{"compound": "HfTi2N3", "space_group": "I4/mmm", "system": "neutral Hf-on-Ti antisite, 30-atom cell", "method": "DFT-PBEsol", "avg. 1NN radial relaxation around the defect (+ outward, − inward) [Å]": 0.029, "maximum atomic displacement in the host lattice [Å]": 0.038}
{"compound": "Cd₂HfO₆Zr", "space_group": "R3", "system": "neutral O monovacancy (4-fold site), supercell of 30 atoms", "method": "DFT-PBE", "avg. 1NN radial relaxation around the defect (+ outward, − inward) [Å]": -0.199, "maximum atomic displacement in the host lattice [Å]": 0.684}
{"compound": "Al₂Ga₂N₃P", "space_group": "P3m1", "system": "neutral Ga monovacancy (4-fold site), supercell of 32 atoms", "method": "DFT-PBEsol", "avg. 1NN radial relaxation around the defect (+ outward, − inward) [Å]": 0.132, "maximum atomic displacement in the host lattice [Å]": 0.243}
{"compound": "Hf3Si3P8", "space_group": "C2", "system": "neutral Hf-on-Si antisite (6-fold site), 28-atom cell", "method": "DFT-r2SCAN", "avg. 1NN radial relaxation around the defect (+ outward, − inward) [Å]": 0.118, "maximum atomic displacement in the host lattice [Å]": 0.163}
{"compound": "As₃Cd₄Cs", "space_group": "R3̄m", "system": "neutral Cs monovacancy, supercell of 32 atoms", "method": "DFT-r2SCAN", "avg. 1NN radial relaxation around the defect (+ outward, − inward) [Å]": -0.015, "maximum atomic displacement in the host lattice [Å]": 0.057}
{"compound": "AlBN2", "space_group": "P-4m2", "system": "neutral Al vacancy, 32-atom cell", "method": "DFT-PBE", "avg. 1NN radial relaxation around the defect (+ outward, − inward) [Å]": 0.044, "maximum atomic displacement in the host lattice [Å]": 0.202}
{"compound": "HfO₈Si₂Sn", "space_group": "Cmm2", "system": "neutral O monovacancy (site 4 of 4), supercell of 24 atoms", "method": "DFT-PBE", "avg. 1NN radial relaxation around the defect (+ outward, − inward) [Å]": -0.070, "maximum atomic displacement in the host lattice [Å]": 0.405}
{"compound": "Ag₂BaS₄Ti", "space_group": "I222", "system": "neutral Ti-on-Ag antisite, supercell of 32 atoms", "method": "DFT-r2SCAN", "avg. 1NN radial relaxation around the defect (+ outward, − inward) [Å]": -0.163, "maximum atomic displacement in the host lattice [Å]": 1.042}
{"compound": "MoS₈W₃", "space_group": "P6̄m2", "system": "neutral S monovacancy (site 1 of 4), supercell of 48 atoms", "method": "PBE+D3(BJ)", "avg. 1NN radial relaxation around the defect (+ outward, − inward) [Å]": -0.046, "maximum atomic displacement in the host lattice [Å]": 0.051}
{"compound": "Ca₃Se₄Sn", "space_group": "Pmmm", "system": "neutral Ca-on-Sn antisite, supercell of 32 atoms", "method": "DFT-r2SCAN", "avg. 1NN radial relaxation around the defect (+ outward, − inward) [Å]": -0.032, "maximum atomic displacement in the host lattice [Å]": 0.035}
{"compound": "MoSe₂Te₂W", "space_group": "P3m1", "system": "neutral W-on-Se antisite (next to 3 Mo), supercell of 24 atoms", "method": "r2SCAN+rVV10", "avg. 1NN radial relaxation around the defect (+ outward, − inward) [Å]": -0.160, "maximum atomic displacement in the host lattice [Å]": 0.163}
{"compound": "Zr2Ti2CN3", "space_group": "R3m", "system": "neutral N vacancy (site 2 of 3), 32-atom cell", "method": "DFT-r2SCAN", "avg. 1NN radial relaxation around the defect (+ outward, − inward) [Å]": 0.063, "maximum atomic displacement in the host lattice [Å]": 0.096}
{"compound": "columbium carbide", "space_group": "F4̄3m", "system": "neutral C monovacancy, supercell of 32 atoms", "method": "DFT-PBEsol", "avg. 1NN radial relaxation around the defect (+ outward, − inward) [Å]": -0.026, "maximum atomic displacement in the host lattice [Å]": 0.075}
{"compound": "TaWS3Te", "space_group": "P3m1", "system": "neutral S vacancy (site 2 of 3), 24-atom cell", "method": "rev-vdW-DF2", "avg. 1NN radial relaxation around the defect (+ outward, − inward) [Å]": -0.060, "maximum atomic displacement in the host lattice [Å]": 0.074}
{"compound": "Ga3AlAs4", "space_group": "I222", "system": "neutral Al-on-As antisite, under +0.5% of biaxial strain in the (100) plane, 32-atom cell", "method": "DFT-PBEsol", "avg. 1NN radial relaxation around the defect (+ outward, − inward) [Å]": 0.063, "maximum atomic displacement in the host lattice [Å]": 0.121}
{"compound": "MoS₃SeW", "space_group": "P3m1", "system": "neutral Se-on-S antisite (site 2 of 3), supercell of 24 atoms", "method": "PBE+D3(BJ)", "avg. 1NN radial relaxation around the defect (+ outward, − inward) [Å]": 0.025, "maximum atomic displacement in the host lattice [Å]": 0.026}
{"compound": "Mo₄SSe₇", "space_group": "P3m1", "system": "neutral Mo monovacancy (site 2 of 4), supercell of 36 atoms", "method": "r2SCAN+D3(BJ)", "avg. 1NN radial relaxation around the defect (+ outward, − inward) [Å]": 0.003, "maximum atomic displacement in the host lattice [Å]": 0.024}
{"compound": "Au₂GeNa₂Pb", "space_group": "Cm", "system": "neutral Na monovacancy (site 2 of 2), supercell of 24 atoms", "method": "DFT-PBE", "avg. 1NN radial relaxation around the defect (+ outward, − inward) [Å]": -0.024, "maximum atomic displacement in the host lattice [Å]": 0.150}
{"compound": "Ge₂Sn", "space_group": "P3m1", "system": "neutral Ge-on-Sn antisite (site 2 of 2), supercell of 24 atoms", "method": "DFT-r2SCAN", "avg. 1NN radial relaxation around the defect (+ outward, − inward) [Å]": -0.120, "maximum atomic displacement in the host lattice [Å]": 0.155}
{"compound": "GeN₈Si₃Sn₂", "space_group": "Pm", "system": "neutral Sn monovacancy (site 2 of 2), supercell of 28 atoms", "method": "DFT-PBE", "avg. 1NN radial relaxation around the defect (+ outward, − inward) [Å]": 0.079, "maximum atomic displacement in the host lattice [Å]": 0.192}
{"compound": "CHfNZr", "space_group": "R3m", "system": "neutral Hf monovacancy, supercell of 28 atoms", "method": "DFT-PBE", "avg. 1NN radial relaxation around the defect (+ outward, − inward) [Å]": 0.135, "maximum atomic displacement in the host lattice [Å]": 0.155}
{"compound": "hafnium zirconate", "space_group": "I4₁/a", "system": "neutral Hf monovacancy, supercell of 24 atoms", "method": "DFT-PBEsol", "avg. 1NN radial relaxation around the defect (+ outward, − inward) [Å]": 0.282, "maximum atomic displacement in the host lattice [Å]": 0.375}
{"compound": "eta2-AlCu", "space_group": "C2/m", "system": "neutral Al-on-Cu antisite (site 1 of 3), 30-atom cell", "method": "DFT-PBE", "avg. 1NN radial relaxation around the defect (+ outward, − inward) [Å]": 0.050, "maximum atomic displacement in the host lattice [Å]": 0.130}
{"compound": "AlGaInSb₃", "space_group": "Cm", "system": "neutral Sb monovacancy (next to 1 Al, 1 Ga and 2 In), supercell of 36 atoms", "method": "DFT-PBEsol", "avg. 1NN radial relaxation around the defect (+ outward, − inward) [Å]": -0.327, "maximum atomic displacement in the host lattice [Å]": 0.693}
{"compound": "aluminium antimonide", "space_group": "F4̄3m", "system": "neutral Al monovacancy, supercell of 32 atoms", "method": "DFT-PBEsol", "avg. 1NN radial relaxation around the defect (+ outward, − inward) [Å]": -0.285, "maximum atomic displacement in the host lattice [Å]": 0.285}
{"compound": "chalcopyrite-type zinc germanium diphosphide", "system": "neutral Ge monovacancy, supercell of 32 atoms", "method": "DFT-r2SCAN", "avg. 1NN radial relaxation around the defect (+ outward, − inward) [Å]": -0.073, "maximum atomic displacement in the host lattice [Å]": 0.082}
{"compound": "In5As4Sb", "space_group": "I-4", "system": "neutral Sb-on-As antisite, 30-atom cell", "method": "DFT-PBE", "avg. 1NN radial relaxation around the defect (+ outward, − inward) [Å]": 0.135, "maximum atomic displacement in the host lattice [Å]": 0.139}
{"compound": "InGa3N2As2", "space_group": "Amm2", "system": "neutral N vacancy (next to 4 Ga), 32-atom cell", "method": "DFT (LDA)", "avg. 1NN radial relaxation around the defect (+ outward, − inward) [Å]": -0.195, "maximum atomic displacement in the host lattice [Å]": 0.555}
{"compound": "NbWSe4", "space_group": "P-6m2", "system": "neutral Se vacancy (next to 3 W), 24-atom cell", "method": "rVV10", "avg. 1NN radial relaxation around the defect (+ outward, − inward) [Å]": -0.072, "maximum atomic displacement in the host lattice [Å]": 0.085}
{"compound": "K4NaCl5", "space_group": "Immm", "system": "neutral K vacancy (site 2 of 2), 30-atom cell", "method": "DFT-PBEsol", "avg. 1NN radial relaxation around the defect (+ outward, − inward) [Å]": 0.147, "maximum atomic displacement in the host lattice [Å]": 0.194}
{"compound": "Co2AlPb2", "space_group": "P-3m1", "system": "neutral Al vacancy, 30-atom cell", "method": "DFT (LDA)", "avg. 1NN radial relaxation around the defect (+ outward, − inward) [Å]": -0.089, "maximum atomic displacement in the host lattice [Å]": 0.117}
{"compound": "N₆Nb₅Ta", "space_group": "Pmm2", "system": "neutral N monovacancy (site 2 of 4), supercell of 24 atoms", "method": "DFT-PBEsol", "avg. 1NN radial relaxation around the defect (+ outward, − inward) [Å]": 0.015, "maximum atomic displacement in the host lattice [Å]": 0.015}